Computed values

KVSe2 (P6_3/mmc), on the lattice of KNbSe2; SG4; modulus of rigidity (Hill average) 33.41 GPa; aggregate Young's modulus Y (VRH) 80.25 GPa; C11 90.78 GPa; C12 27.48 GPa; C13 14.79 GPa
Lu2IrCo (P4/mmm), at 5 GPa; PBEsol; V/N 17.0 Å^3/atom